Q: What does DFT (r2SCAN) give for interstitially incorporated Ca in amorphous Ta2O5 (charge +2, mean over cells) (remark: a learned potential made the glass)?
A: The Q_Bader(Ca) at the initial minimum of the migration path is 1.66 e, the total spin magnetic moment at the initial NEB endpoint is 0 Bohr magnetons, the first-neighbor distance of Ca at the starting point of the migration path is 2.30 Å and the deformation energy of the glass, initial site of the hop is 1.52 eV.

Task: estimate the r2SCAN ΔSCF on r2SCAN+rVV10 geometries result for a C atom (bonded to H, N and C; one of 2 alike) of intact adsorbed pyridine on Ru(0001), with a quarter layer of O in hcp hollows (2×2) (coverage 0.99 per nm²) (remark: not checked against measurements).
Answer: core-level C 1s binding-energy shift (relative to C bonded to H, N and C in gaseous pyridine, after adding the adsorbate-free surface's work function) -1.11 eV, initial-state part of the C 1s shift (relative to C bonded to H, N and C in gaseous pyridine, after adding the adsorbate-free surface's work function) 1.62 eV and final-state (screening) part of the C 1s shift (relative to C bonded to H, N and C in gaseous pyridine, after adding the adsorbate-free surface's work function) -2.73 eV

Q: What does HSE06 ΔSCF on r2SCAN+rVV10 geometries give for a C atom (in C4H10Ga; bonded to 2 H, C and Ga) of reacted GaEt3 (split into C4H10Ga (on Al and O) and C2H5 (on Al)) on clean (0001)-oriented α-Al2O3 surface (coverage 0.73 per nm²) (remark: its lab check passed, but had no case like this; other products may be lower)?
A: The C 1s XPS binding energy referred to the vacuum level of the surface before adsorption and calibrated to a single measured peak is 289.77 eV.

Task: estimate the DFT (r2SCAN) result for Ni at the Si position in 4H-silicon carbide (on the 2b site with 4 C neighbours at a mean 1.89 Å).
Answer: dNN(Ni–C) at q = -1 1.97 Å, Δr(Ni) from the lattice site, q = -1 0.01 Å, dNN(Ni–C) at q = -2 2.00 Å and Δr(Ni) from the lattice site, q = -2 0.05 Å

Q: What does r2SCAN+rVV10 give for Hf(MeCp)2Me(OMe) adsorbed on amorphous SiO2 with 4.1 OH per nm² (coverage 0.69 per nm², intact) (remark: one small patch, and a learned potential made the glass; the surface is metastable, as it has a lower form)?
A: The substrate deformation energy E_def,sub is 0.45 eV, the deformation energy of the adsorbate is 0.12 eV, the interaction energy of adsorbate and substrate frozen in their adsorbed geometries is -2.07 eV and the nonlocal dispersion contribution to the adsorption energy is -0.79 eV.

Q: What does LDA on r2SCAN+rVV10 geometries give for a freestanding Hf0.5Zr0.5O2 membrane with (001) faces and 4 cation layers, derived from the tetragonal P42/nmc polymorph (indexed on a 3.6 × 3.6 × 5.2 Å cell, Hf and Zr in alternate planes, with 2 H2O taken up on each face per 26 Å² cell) (remark: the same calculation in r2SCAN+rVV10 missed its lab check; it may have no barrier to the lower form; only metastable)?
A: The surface energy (mean of both faces, relative to the crystal and free H2O at 0 K) is -0.53 J m-2 and the reaction energy per H2O taken up by the bare film (negative if exothermic) is -1.774 eV.

Task: estimate the r2SCAN+rVV10 result for a C atom (in C4F5; bonded to F and 2 C) of reacted octafluorocyclobutane (split into F (on Ti), C4F5 (on Ti) and 2 × F (on Si and Ti)) on bare TiSi2 (001) substrate (C54 phase) (coverage 0.64 per nm²) (remark: the thin slab distorts; the surface is metastable, as it has a lower form; other products may be lower).
Answer: length of the C–F bond 1.33 Å, length of the shortest carbon–carbon bond 1.35 Å, C-C bond length (max) 1.49 Å and height above the topmost non-hydrogen atom of the adsorbate-free surface 3.1 Å

Q: What does r2SCAN+rVV10 on r2SCAN geometries give for an extra Zn atom in fluorosilicate glass (SiOF) with 7% F (charge +2, Fermi level at mid-gap, mean over cells' lowest sites) (remark: not checked against measurements; the glass is a bond-switching model)?
A: The solution energy relative to bulk Zn is 2.95 eV and the solution energy with a gas-phase Zn atom as reference is 1.26 eV.

Task: estimate the PBEsol ΔSCF on HSE06 geometries result for a Si atom (bonded to 1 F at 1.61 Å and 3 Si at 2.36 to 2.42 Å; bonded to the added F; 0.8 Å into the Si from the interface) at a Si dangling bond (backed by three Si) with added F (charge 0; 0.1 Å into the Si from the interface) in a stack of SiO2/Si(001) (model 3) (remark: atoms' shifts narrowly missed their lab check; one small model of the interface; the frozen core made Si's shifts 12% too large in test molecules).
Answer: ΔEB(Si 2p) referenced to the mean EB inside the Si without the defect 1.09 eV, Si 2p initial-state shift with respect to the average binding energy in the interior of the silicon without the defect 0.78 eV and screening contribution to the Si 2p binding-energy shift with respect to the average inside the silicon without the defect 0.31 eV

Task: estimate the LAK on r2SCAN geometries result for P63mc ZnO containing 2.6×10²¹ cm⁻³ of Ga_Zn substitutional defects (6.25% of Zn sites) (periodic array of neutral dopants, at the undoped r2SCAN lattice, no spin-orbit coupling) (remark: not checked against measurements).
Answer: no. of mobile electrons per dopant atom 1

Task: estimate the rev-vdW-DF2 result for CH2C(C)NH2(ads) on Co(0001) (remark: this method missed its lab check).
Answer: formation energy relative to CH4(g), NH3(g) and H2(g) 3.16 eV

Q: What does G₀W₀@r2SCAN + r2SCAN relaxation energies give for Mo at the Al position in ordered In0.125Al0.875N (Cm) (an ordered alloy, on the 4b site with 4 N neighbours at a mean 1.90 Å) (remark: less sure for a partly filled d or f shell; an unsure finite-size correction; the host's gap may be too narrow; not converged with the cell's size; not checked against measurements)?
A: The triple donor level (2+/3+) above Ev is 1.22 eV.

Q: What does r2SCAN+rVV10 give for the reaction As-As + H2O → As-OH + H-As of one molecule with one As-As bond in amorphous As2Se3 (at one 2.57 Å bond picked as typical, with the attacked As bonded to 2 Se and 1 As, and the leaving As to 2 Se and 1 As at angles of 96° and 97° to the bond) (remark: a learned potential made the glass; the highest of 2 saddles; a higher saddle may lie on the way)?
A: The zero-point correction to ETS, with the free gas and the empty glass as reference is -0.04 eV.

Task: estimate the r2SCAN+rVV10 result for RuCp2 adsorbed on bare In0.5Ga0.5As(110) (coverage 0.69 per nm², intact) (remark: this method missed its lab check; the alloy is an ordered stand-in).
Answer: E_slab+ads − E_slab − E_ads,free -0.79 eV

Q: What does PBEsol on HSE06 geometries give for the complex formed by an interstitial Li atom and a vacancy in silicon (Si) (charge +1, spin 1, about Cs symmetry, nucleus: Si with 4 Si at 2.35 to 2.36 Å, 3.65 Å from the atom with the most spin, mean of 2 alike)?
A: The spin density integrated over the atom's Voronoi cell is 0.030 electrons.

Task: estimate the r2SCAN+rVV10 result for the reaction Na-O + H2O → Na-OH + H-O of one molecule with one Na-O bond in vitreous Na2Si2O5 (at one 2.33 Å bond picked as typical, with the attacked Na bonded to 5 O, and the leaving O to 1 Si and 3 Na at angles of 94°, 101° and 113° to the bond, at the transition state) (remark: a learned potential made the glass; other bonds change too; the attacked bond doesn't fully break).
Answer: imaginary vibrational frequency with the remaining glass atoms frozen 214 1/cm, distance between the attacked Na and the leaving O 2.51 Å, distance from the molecule-derived O to the attacked Na site 2.17 Å, O(molecule)–H(transferred) distance 2.51 Å and O···H distance (leaving atom to transferred atom) 0.97 Å